Within GGA-PBE, RuNbC2 (#187) (pressurized to 6 GPa) is found to have a density of states within about 0.2 eV of the Fermi level of 0.819 states/eV per atom and a mean Fermi velocity of 2.663 10⁵ m/s.
Within r²SCAN, Ga2NAs (P3m1) (+2.4% biaxial strain in the (0001) plane, other dimensions held) is found to have a density of states within about 0.2 eV of the Fermi level of 0.123 states/eV per atom.
SrFe2HfO6 (#123) was studied in GGA-PBE, where its density of states within about 0.2 eV of the Fermi level equals 0.528 states/eV per atom, its spin polarisation near the Fermi level equals -59.39 % and its largest spin moment on one atom equals 1.882 μB.
SiIn (#216) was studied in r²SCAN, where its density of states within about 0.2 eV of the Fermi level equals 0.684 states/eV per atom and its mean Fermi velocity equals 6.958 10⁵ m/s.
Ta3Nb3Pb2 (#25) was studied in PW91, where its density of states within about 0.2 eV of the Fermi level equals 1.200 states/eV per atom.
Hf2CN (P4/mmm) was studied in r²SCAN, where its density of states within about 0.2 eV of the Fermi level equals 0.203 states/eV per atom and its mean Fermi velocity equals 9.657 10⁵ m/s.
Within r²SCAN, Sr2SnMnO6 (P4/mmm) (remark: not the ground state; doubtful) is found to have a density of states within about 0.2 eV of the Fermi level of 0.089 states/eV per atom and a spin polarisation near the Fermi level of -36.48 %.
C15 ZrV2 was studied in GGA-PBEsol, where its density of states within about 0.2 eV of the Fermi level equals 1.855 states/eV per atom.
rock-salt TiN (Fm-3m) was studied in GGA-PBEsol, where its density of states within about 0.2 eV of the Fermi level equals 0.406 states/eV per atom, its mean Fermi velocity equals 7.272 10⁵ m/s, its shear modulus (Hill average) equals 204.3 GPa, its Young's modulus (Hill average) equals 499.8 GPa, its elastic constant C11 equals 649.0 GPa and its elastic constant C12 equals 126.9 GPa. Experimentally, it has a shear modulus of 210 GPa (polycrystal, 298 K), a Young's modulus of 340 GPa, a C11 of 631 GPa (cubic) and a C12 of 165 GPa (cubic).
Ti2Ni2GeSi3 (#6) (+2% (001) biaxial strain) was studied in GGA-PBEsol, where its density of states within about 0.2 eV of the Fermi level equals 0.650 states/eV per atom.
Within PBE+D3(BJ), In3AlNSb3 (#25) (+0.5% (001) biaxial strain) is found to have a density of states within about 0.2 eV of the Fermi level of 0.191 states/eV per atom, an energy relative to the unstrained cell of 0.159 meV/atom and a mean in-plane stress, positive in tension of 0.312 GPa.
Within GGA-PBE, TiPdZn2 (#123) is found to have a density of states within about 0.2 eV of the Fermi level of 0.808 states/eV per atom and a mean Fermi velocity of 3.450 10⁵ m/s.
TiAgGa2 (#225) was studied in GGA-PBE, where its density of states within about 0.2 eV of the Fermi level equals 0.843 states/eV per atom, its mean Fermi velocity equals 2.966 10⁵ m/s, its spin polarisation near the Fermi level equals 47.13 %, its shear modulus (Hill average) equals 14.57 GPa, its Young's modulus (Hill average) equals 41.48 GPa and its elastic constant C11 equals 101.9 GPa.
Within GGA-PBE, Ni4HCl (#2) (keeping the V4HCl lattice) is found to have a density of states within about 0.2 eV of the Fermi level of 1.280 states/eV per atom, a spin polarisation near the Fermi level of -71.82 % and a largest spin moment on one atom of 0.725 μB.
PtSe2 (P-3m1) (on the lattice of PtS2) was studied in r²SCAN, where its density of states within about 0.2 eV of the Fermi level equals 0.239 states/eV per atom and its mean Fermi velocity equals 5.393 10⁵ m/s.
Nb5CN4 (#187) was studied in MS2, where its density of states within about 0.2 eV of the Fermi level equals 0.287 states/eV per atom.